When tetragonal thallium copper nickel chloride (Tl<sub>2</sub>CuNiCl<sub>6</sub>) (space group I4/m) is calculated with r2SCAN+U, the formation energy per atom is -0.98 eV per atom.
We ran r²SCAN on rhombohedral rubidium potassium yttrium fluoride (Rb<sub>2</sub>KYF<sub>6</sub>) (space group R3) and found that its mean atomic volume is 21.0 Å³ per atom.